Simulation summary

At the a collision-limit estimate on CCSD(T)//PBE0-D3(BJ) level, the gas-phase reaction CoCp(cod) → Co(cod) + Cp (cod: 1,5-cyclooctadiene) (remark: not checked against measurements; the program warned about an electronic state) shows a log10 of an upper bound on the high-pressure rate constant in s⁻¹ (200 °C) of -32.8, a log10 of an upper bound on the high-pressure rate constant in s⁻¹ (300 °C) of -23.4 and a log10 of an upper bound on the high-pressure rate constant in s⁻¹ (400 °C) of -16.9.
According to PBE0-D3(BJ)//ωB97X-D3(BJ), the gas-phase dissociative electron attachment e⁻ + InH(OiPr) → InH⁻ + OiPr (remark: not checked against measurements) has a thermochemical threshold energy at 0 K of 1.47 eV.
According to r²SCAN on HSE06 geometries, a C monovacancy neighboring Si-site As in 4H-silicon carbide (4H polytype, charge 0, spin 1/2, on the hexagonal site of Si and the quasi-cubic site of C, about Cs symmetry, nucleus: Si with 3 C at 1.87 to 1.98 Å, 3.04 Å from the atom with the most spin, mean of 2 alike) has a net spin on the atom (in its Voronoi cell) of 0.073 electrons.
At the B2GP-PLYP-D3(BJ)//ωB97X-D3(BJ) level, gaseous MoO2(OEt) (name: ethoxodioxomolybdenum) (remark: not checked against measurements) shows a vertical ionization energy of 8.45 eV, an adiabatic ionization energy of 8.19 eV, a vertical electron affinity of 1.45 eV, an adiabatic electron affinity of 1.71 eV and an anion vertical detachment energy of 1.78 eV.
According to scalar-relativistic LDA, an isolated pair of neutral H and Ir atoms (lowest electronic state found, relative to the separate atoms) (remark: not checked against measurements) has an interaction energy (0.07 Å apart) of 8346.3 eV, an interaction energy (0.1 Å apart) of 4749.7 eV, an interaction energy (0.125 Å apart) of 3247.3 eV, an interaction energy (0.15 Å apart) of 2320.5 eV, an interaction energy (0.2 Å apart) of 1287.3 eV and an interaction energy (0.25 Å apart) of 782.9 eV.
According to transition-state theory on HSE06-D3(BJ)//r²SCAN+rVV10, the reaction N-H* + HfCp(NMe2)3 → N-Hf(C5H5)(NMe2)2* + HNMe2 (HfCp(NMe2)3 = (cyclopentadienyl)tris(dimethylamido)hafnium) at a full inhibitor layer of pivalic acid (bound by tBuCOOH + NH2* → C5H9O2* + NH3; 3.4 per nm²) on a-Si₃N₄ surface bearing 4.3 NH₂ groups and 4.3 NH groups per nm² (in-plane cell area 1.16 nm², pressure of the gas 10 Pa) (remark: not checked against measurements; from a constrained structure, not a true saddle; its edge-sharing tetrahedra may be unusually reactive; one patch of a glass that a learned potential made; the slab has a lower form; with estimated vibrations) has a log10 of the rate constant of the reaction from the adsorbed state in s⁻¹ (250 °C) of -89.2.
At the B2GP-PLYP-D3(BJ)//ωB97X-D3(BJ) level, the electron-attachment-induced fragmentation of vapor-phase HfOCl₂ into HfOCl⁻ and neutral Cl (remark: not checked against measurements) shows a thermochemical threshold energy at 0 K of 3.03 eV.
At the PBEsol level, C migration by the interstitial mechanism in W (Im-3m) (path: the lowest for long-range travel) (remark: this method missed its lab check) shows a lowest principal value of the saddle's elastic dipole less the ground state's orientation average (positive if it expands the crystal) of -8.1 eV, a middle principal value of the saddle's elastic dipole less the ground state's orientation average (positive if it expands the crystal) of 7.7 eV and a highest principal value of the saddle's elastic dipole less the ground state's orientation average (positive if it expands the crystal) of 7.7 eV.
According to DD-r²SCAN, Tc on Ga's site in InGaZnO4 (P2/m) (with its cations ordered, net spin 2 μB at charge +2 and 3 μB at charge +1) (remark: such barriers missed their lab check, and real ones can be far lower) has a Marcus capture barrier (electron capture at charge +2) of 0.01 eV, a classical capture barrier from the configuration-coordinate curves (hole capture at charge +1) of 0.22 eV and a Marcus capture barrier (hole capture at charge +1) of 0.17 eV.
According to r²SCAN+rVV10, Ir(111) with 25% of its top-layer atoms replaced by Zn (remark: the program warned about an electronic state; the added element's arrangement is assumed) has a work function of 5.35 eV.
According to ωB97M-V//ωB97X-D3(BJ), the gas-phase dissociative ionization e⁻ + BMe3(NMe3) → BMe3 + NMe3⁺ + 2 e⁻ (remark: not checked against measurements) has a thermochemical threshold energy at 0 K of 8.38 eV.
At the ωB97X-D3(BJ) level, gaseous TiF3 shows a dipole moment of 0.01 D.
At the ωB97M-V//ωB97X-D3(BJ) level, the gas-phase dissociation TaCl5(PH3)⁺ (in loosely held pieces) → TaCl5 + PH3⁺ (remark: not checked against measurements; DFT may falsely share the charge between the ion's pieces) shows a dissociation energy at 0 K of 1.04 eV.
At the r²SCAN+rVV10 level, the band of the symmetric C-H stretch of CH2 bonded to C and N (the lower in wavenumber of 2 such; one mode per cell) at the reacting site after the step O-H* + Hf(NEtMe)4 → O-Hf(NEtMe)3* + HNEtMe on α-cristobalite SiO2(101) with 4.9 single silanols per nm² (1.6 nm² cell) (remark: such values missed their lab check in r2SCAN+rVV10; the product may have lower forms) shows a harmonic wavenumber of 2916 cm-1, an anharmonic wavenumber (Morse estimate) of 2778 cm-1 and a harmonic wavenumber with D in place of H of 2122 cm-1.
At the ωB97X-D3(BJ) level, gaseous WO2F2⁺ (doublet, cation of: difluorodioxotungsten) shows a zero-point energy of 0.269 eV, a lowest harmonic wavenumber of 185 cm-1 and a highest harmonic wavenumber of 1047 cm-1.
According to HSE06, LiRh₂Si₂ (P4/mbm, tetragonal) (r2SCAN-relaxed structure) has a product ρλ of resistivity and mean free path (constant mean free path, along a) of 20.3 ×10⁻¹⁶ Ω m², a product ρλ of resistivity and mean free path (constant mean free path, along c) of 17.2 ×10⁻¹⁶ Ω m² and a product ρλ of resistivity and mean free path (constant mean free path, from the conductivity's mean over directions) of 19.2 ×10⁻¹⁶ Ω m².
According to PBE0-D3(BJ)//ωB97X-D3(BJ), the gas-phase dissociative ionization e⁻ + RhMe(CO)2 → Rh(CO)2⁺ + CH3 + 2 e⁻ (remark: not checked against measurements; a ground state's spin is unsure) has a thermochemical threshold energy at 0 K of 10.07 eV.
At the r2SCAN level, a Zr monovacancy in zirconium silicate (I4₁/amd, tetragonal) (in the q = -2 charge state) shows a Bader charge of Si (mean over 2 atoms 3.0 Å from the defect's centre) of 3.19 e, a Bader charge of Zr (one atom 3.5 Å from the defect's centre) of 2.73 e, a Bader charge of Si (one atom 3.5 Å from the defect's centre) of 3.17 e, a Bader charge of Zr (mean over 3 atoms 3.6 Å from the defect's centre) of 2.72 e and a Bader charge of Si (one atom 3.6 Å from the defect's centre) of 3.17 e.
According to optB88-vdW//rev-vdW-DF2, dissociation of adsorbed Si₂ into 2 adsorbed Si atoms on Rh(211) (remark: not checked against measurements; an adsorbate's atoms are at most weakly bonded to each other) has a reaction energy (each species adsorbed separately) of -0.28 eV.
At the PBEsol ΔSCF on r²SCAN geometries level, N-site O neighboring N-site C in zinc-blende boron nitride (charge 0, atom: C with 4 B at 1.52 to 1.57 Å, part of the defect) (remark: such values missed their lab check) shows a core-level C 1s binding-energy shift (relative to C on N's site at charge -1) of 0.88 eV.
At the HSE06 level, Hf-site Gd in ordered Hf₀.₅Zr₀.₅O₂ (P1̄, triclinic) (ordered alloy, chemical potentials referenced to the elemental phases) (remark: a hybrid suits this metal reservoir poorly; the guest's 4f shell is frozen; not checked against measurements) shows a formation energy with Fermi level in mid gap of 1.45 eV, a most stable charge with Fermi level in mid gap of -1 e and a formation energy with Fermi level at valence band top (charge -1) of 4.17 eV.
At the r2SCAN level, Cl substituting for Ru at the Σ3 (112)[1-10] symmetric tilt grain boundary in CsCl-type RuAl (one solute atom per 0.87 nm²) (remark: not checked against measurements; the host has moments that may be an artifact) shows a segregation energy from a substitutional site in bulk RuAl (negative if bound) (most stable site) of -0.88 eV.
According to PBEsol at r²SCAN's lattice, Mg at a substitutional site in diamond cubic silicon (Fd3̄m, cubic) (tetrahedral Td center with net charge -2) has a mean distance from Mg to 4 Si neighbours (for the defect's Mg, 64-site cell, one k-point) of 2.486 Å.
According to HSE06 on r²SCAN geometries, an In atom (bonded to 5 O; 2.71 Å from the defect) at interstitial H (charge +1; as a hydroxyl; nearest metals In at 2.5 Å, In at 2.7 Å, In at 2.7 Å, In at 2.9 Å and Ga at 2.9 Å) in amorphous In-Ga-Zn oxide (In:Ga:Zn = 3:2:1) (remark: such values missed their lab check, which had only other elements; a learned potential made the glass) has a quadrupole coupling C_Q of ¹¹⁵In of 210 MHz.
According to HSE06, vacant O site near the junction of Si₂N₂O with the (001) surface of Si (1.8 Å deep in the a-Si₂N₂O layer measured from interface 2, bonded to 2 Si) (remark: one site in one model; shallow levels aren't counted; a lower state of another sort isn't counted) has a stable charge with the Fermi level at the VBM of Si of 2 e and a stable charge with the Fermi level at the CBM of Si of 0.00 e.
According to PBEsol ΔSCF on r²SCAN geometries, an O atom (bonded to 1 Al at 2.00 Å and 5 Ti at 2.23 to 2.38 Å; bonded to the added Al; in the electrode's outer plane) at Al on N's site (2.0 Å into the monoclinic ZrO2(010) from the electrode's outer plane) in a stack of m-ZrO₂(010) with TiN(001) top and bottom electrodes and 5.5 additional O atoms per nm² (remark: atoms' shifts narrowly missed their lab check; one small model of the interface; includes a wider rearrangement of the stack; atoms move off their sites) has a core-level O 1s binding-energy shift (relative to the same atom without the defect) of 1.05 eV, an initial-state part of the O 1s shift (relative to the same atom without the defect) of 1.05 eV and a final-state (screening) part of the O 1s shift (relative to the same atom without the defect) of 0.00 eV.
At the r²SCAN with HSE06 band edges level, Hf-site Pd in polar orthorhombic hafnium oxide (Pca2₁, orthorhombic) (remark: less sure for a partly filled d or f shell; the host's gap may be too narrow) shows a transition level above valence band (-2/-3) of 3.91 eV, a transition level below conduction band (-2/-3) of 2.17 eV, a transition level above valence band (-3/-4) of 4.26 eV and a transition level below conduction band (-3/-4) of 1.82 eV.
According to HSE06 ΔSCF on r²SCAN geometries, amorphous In-Ga-Zn oxide (In:Ga:Zn = 2:1:1) (defect-free, quenched sample 4) (remark: such values missed their lab check; a learned potential made the glass) has a change in the mean binding-energy difference O 1s less In 3d (relative to crystalline In2O3) of 0.00 eV, a change in the mean binding-energy difference O 1s less Ga 2p (relative to crystalline β-Ga2O3) of -0.44 eV and a change in the mean binding-energy difference O 1s less Zn 2p (relative to crystalline ZnO) of -0.40 eV.
According to rev-vdW-DF2, GaMe3 adsorbed on TiN(111), with a full layer of O in the places of the next N, and H on one O in three (adsorbed without dissociation, 1.08/nm²) (remark: not checked against measurements; an idealized termination) has an adsorption energy (negative if bound) of -0.95 eV.
According to LDA, perovskite SrTiO3 with 1 Hf for Ti in 4 formula units ((001) film at 0% biaxial strain, space group P1, pseudocubic axes a ≤ b) (remark: the same calculation in PBEsol on the r2SCAN+rVV10 structure missed its lab check; for one orientation of the dopants; its symmetry isn't settled) has an optical permittivity along a of 5.62, an optical permittivity along b of 5.65 and an optical permittivity along c of 5.56.
According to PW6B95-D3(BJ)//ωB97X-D3(BJ), the reactant complex for HfI₄ + Si(OCH₃)(OSiH₃)₃ → Hf(OSi(OSiH₃)₃)I3 + CH₃I in the gas phase (singlet; second reactant: a molecular model of a methoxy group; surface modeled: silica) (remark: not checked against measurements) has an enthalpy at 298 K relative to the separated reactants of -110.7 kJ/mol.
According to detailed balance with unit sticking on rev-vdW-DF2, MoOCl₃ adsorbed on tetragonal MoSi₂(110) with mixed Mo/Si termination (remark: this method missed its lab check on binding energies) has a log10 of the desorption rate constant in s⁻¹ (200 °C) of -28.9, a log10 of the desorption rate constant in s⁻¹ (300 °C) of -20.5 and a log10 of the desorption rate constant in s⁻¹ (400 °C) of -14.6.